Computed values

GGA-PBEsol gives InAlAsSb (space group Pmmn, No. 59) a density of states within about 0.4 eV of the Fermi level of 0.394 states/eV per atom. SOGGA predicts that a silver atom occupying a calcium lattice site (Ag_Ca) in infinite-layer CaCuO2 (1/8 substitution) has a density of states within about 0.4 eV of the Fermi level of 0.358 states/eV per atom. r2SCAN+rVV10 gives a molybdenum atom occupying a tantalum lattice site (Mo_Ta) in TaFeGe (space group P63mc, No. 186) (1/12 substitution) a density of states within about 0.4 eV of the Fermi level of 0.466 states/eV per atom, a spin polarisation near the Fermi level of -33.97 %, a net spin moment of the cell of 18.61 μB and a largest spin moment on one atom of 1.931 μB. r²SCAN gives AgCuTl2Cl6 (space group I4/mmm) a density of states within about 0.4 eV of the Fermi level of 0.226 states/eV per atom.